| compound | symmetry | system | method | remark | result |
|---|---|---|---|---|---|
| hydroxylated (101) face of α-cristobalite SiO2 with 4.9 OH nm⁻² present as single silanols | - | band of the O-H stretch of OH bonded to Hf and Si (one mode per cell) at the reacting site after the step La-O-H* + HfCl4 → La-O-HfCl3* + HCl (earlier: LaCp3 binds at O-H and loses Cp as CpH, then H2O replaces the grafted group's Cp with OH, releasing CpH (twice)), cell covering 1.6 square nanometres | rev-vdW-DF2 | such values missed their lab check in r2SCAN+rVV10; the product may have lower forms | harmonic normal-mode frequency 3511 cm^-1 |
| excess helium atom in a-W2N | - | average over structural realizations, tunnelling omitted | r²SCAN + harmonic transition-state theory | not checked against measurements; leaves out a cell with no converged saddle; for H in metallic glasses such barriers are mostly above the measured ones; a learned potential made the glass; may be off by several orders of magnitude | log10 diffusivity (m²/s, 25 °C) -60.5; log10 diffusivity (m²/s, 100 °C) -49.7; log10 diffusivity (m²/s, 400 °C) -30.5 |
| a regular Al-O bond near the interface of Al2O3 on 4H-SiC(0001) | - | 1.3 Å into the amorphous Al2O3 from interface 1, the Si face, (0001), of 4H-SiC against Al2O3, total charge 0, reaction: Al-O + H2 → Al-H + H-O | r²SCAN | one path at one site in one model; the bonds that change differ from those named; only H's modes are counted; not checked against measurements | zero-point energy contribution to the forward reaction barrier for hydrogen (¹H) -0.101 eV; zero-point vibrational energy (ZPVE) correction to the forward barrier height, deuterium case -0.071 eV; zero-point correction to the reverse barrier with hydrogen -0.156 eV; ΔE_ZPE,rev (D) -0.111 eV; ΔE_ZPE (reaction, H) 0.056 eV; change in reaction energy due to zero-point energy, deuterated 0.039 eV |
| o-hafnia | Pca21 | Sr_Hf-Sr_Hf associate, charge 0, spin 1, about C1 symmetry, nucleus: Hf with 7 O at 2.02 to 2.27 Å, 4.01 Å from the atom with the most spin | r²SCAN on HSE06 geometries | the electron may be partly the host's own; the isotropic part lacks core polarization | isotropic hyperfine coupling constant of ¹⁷⁷Hf 11.7 MHz; dipolar ¹⁷⁷Hf hyperfine coupling constant T (A∥ = a_iso + 2T) 3.09 MHz |